DFT results

We ran DFT-PBEsol on Sc2Ir3Rh3B4 (P2/m) and found that its a-axis length is 5.318 Å, its b is 3.053 Å and its length of lattice vector c is 9.274 Å.

We ran DFT-PBEsol on MgNiN (P4/mmm) and found that its average volume per atom is 11.4 Å³/atom.

When a V_As^{0} center in nickeline (nickel monoarsenide) (P63/mmc) (32-atom cell) is calculated with DFT (r2SCAN), the electronic DOS in a window of about ±0.4 eV centered on the Fermi energy is 0.536 states/eV per atom.

When a Cu_Pt center in caesium hexafluoroplatinate(IV) (Fm-3m) (1 in 4) is calculated with DFT (r2SCAN), the a-axis length is 8.988 Å, the average distance from the dopant site to its 6 nearest neighbors is 1.875 Å and the volume change per atom is -0.730 %.

When a V_Ti^{0} center (next to 1 Al, 1 Nb, 8 Ru and 4 Ti) in Ti3Nb2Ru6Al (Pmm2) (24-atom cell) is calculated with DFT-PBEsol (remark: doubtful: the average over energy may be far from the value at the Fermi level itself, and can even change the other way), the electronic DOS in a window of about ±0.4 eV centered on the Fermi energy is 0.383 states/eV per atom.

When MoPd3 (I4/mmm) is calculated with DFT-PBEsol, the electronic DOS in a window of about ±0.4 eV centered on the Fermi energy is 0.774 states/eV per atom.

When Sn substituting for Ge in Ca3PdGa3Ge2 (P31m) (1 in 6) is calculated with DFT-PBEsol, the ΔE_sub is 0.33 eV.

We ran r²SCAN+rVV10 on HfRuNiSi2 (I-4m2) and found that its theoretical bandgap energy is 0.00 eV.

We ran DFT (r2SCAN) on a N_i^{0} center in WRh3 (C2/m) (32-atom cell) and found that its maximum host-atom displacement is 0.136 Å.

When the LaMnSbO6 (11-20) surface (P312) (10.2 Å film) is calculated with DFT-PBEsol, the surface energy is 1.25 J m⁻².

We ran HSE12 on P substituting for O (next to 2 Sc and 2 Y) in YSc2O4 (Cmcm) (1 in 24) and found that its electronic DOS in a window of about ±0.4 eV centered on the Fermi energy is 0.100 states/eV per atom.

We ran PBEsol+SOC on the rock-salt neptunium monoarsenide (001) surface (5.7 Å film) and found that its surface energy is 1.06 J m⁻².

We ran PET-OMat-S (machine-learned potential) on BaMg2Au3 (P4/mmm) and found that its arithmetic mean of the Voigt and Reuss shear moduli is 20.15 GPa, its Young's modulus (Voigt–Reuss–Hill average) is 53.68 GPa, its c11 is 63.07 GPa, its c12 is 39.42 GPa, its c13 is 46.33 GPa and its c33 is 108.9 GPa.

When Y substituting for Sr in Sr2ScBiO6 (P21/c) (1 in 8) is calculated with r²SCAN+rVV10+SOC (remark: doubtful: it includes the strain energy of another functional's geometry), the ΔE_sub is -1.19 eV.

We ran r²SCAN+D3(BJ)-ATM+SOC on an Y_La^{0} center (site 1 of 3) in La5Y3S8 (R-3m) (32-atom cell, from the pure elements) (remark: doubtful: it includes the strain energy of another functional's geometry) and found that its formation energy is 0.19 eV.

When Rb2MgHF3 (Immm) is calculated with hybrid DFT (HSE06), the formation enthalpy is -2.46 eV atom⁻¹.